Computed values

Compound, Space group, System, Theory, Remark, Result, measured
Y4ZrN5, I4/m, -, r²SCAN, -, density of states within about 0.2 eV of the Fermi level 0.144 states/eV per atom, -
Si₂CP₄, Aea2, -, HSE, -, calculated band gap 0.5 eV, -
Ba₂As₂O₇, C2/m, -, MACE-MPA-0 (machine-learned potential), without LO-TO splitting, highest zone-center phonon frequency 816 cm⁻¹, -
CuAg₇, I4/mmm, -, GGA-PBEsol, doubtful, density of states within about 0.2 eV of the Fermi level 0.242 states/eV per atom, -
MnO, Cm, -, N12, -, largest spin moment on one atom 4.083 μB, "MnO (phase not stated): ordered moment = 4.58 μB (for Mn, type-II antiferromagnetic phase)"
C₁₆H₁₁N₃, P1̄, at 3 GPa, r²SCAN, -, mean electron effective mass 4.35 electron masses, -
Sc3SiS2, Immm, -0.5% biaxial strain in the (001) plane, r²SCAN, -, "density of states within about 0.2 eV of the Fermi level 0.292 states/eV per atom; energy relative to the unstrained cell 0.583 meV/atom; mean in-plane stress, positive in tension -1.020 GPa", -
V₂WTaS₈, P3m1, -, rVV10, -, density of states within about 0.4 eV of the Fermi level 0.392 states/eV per atom; spin polarisation near the Fermi level -22.72 %; shear modulus (Hill average) 28.75 GPa; Young's modulus (Hill average) 73.26 GPa; elastic constant C11 185.9 GPa; elastic constant C12 56.20 GPa, -
Cd6S4SeTe, P3m1, -, r²SCAN, -, hole mass (harmonic mean over directions) 0.315 m_e, -
C₁₈H₁₂Br₄, P1̄, -, r²SCAN+D3(BJ), -, volume 13 Å³ per atom, -
PdCu15, P-6m2, -, HSE12s, -, calculated band gap 0.0 eV, -
SnAsS₃, R3̄, -, r²SCAN-L, -, calculated band gap 1.0 eV, -
SnCdK₂, Cmcm, -, GGA-PBEsol, -, lowest optical phonon at the zone centre (negative if imaginary) 48.43 cm⁻¹, -
Cd2Ge3O8, C2/m, -1.2% uniaxial strain along [100], GGA-PBEsol, doubtful, hole mass (harmonic mean over directions) 1.811 m_e, -
Sn₄CuAuPd₄, Pm, [010] axis strained uniaxially by +3.6%, GGA-PBEsol, -, "density of states within about 0.2 eV of the Fermi level 0.361 states/eV per atom; uniaxial stress, positive in tension 3.583 GPa", -
AuAsO4, C2/c, -, SevenNet-l3i5 (machine-learned potential), -, volume 17 Å³ per atom, -